First-principles data

With PBEsol, we obtain for Sr-doped m-Hf<sub>0.5</sub>Zr<sub>0.5</sub>O<sub>2</sub> (P21/c), 3.12 cat% Sr, with 1.56% compensating O vacancies (polar-phase (001) in-plane lattice, ε<sub>∥</sub> = +2%, this phase in its lowest-energy epitaxial orientation, single quasirandom Zr<sub>16</sub>Hf<sub>15</sub>SrO<sub>63</sub> supercell) (remark: not checked against measurements) a smallest pseudocubic lattice constant of 5.141 Å, a second-longest pseudocubic lattice parameter of 5.147 Å and a max(a<sub>pc</sub>, b<sub>pc</sub>, c<sub>pc</sub>) of 5.358 Å.